First-principles data

When BaSnO3 (Imma) is calculated with DFT (r2SCAN), the formation energy is -2.46 eV per atom.

We ran PBEsol+U on BaMgOS (P63mc) (remark: without LO-TO splitting) and found that its highest zone-center phonon is 631 cm⁻¹.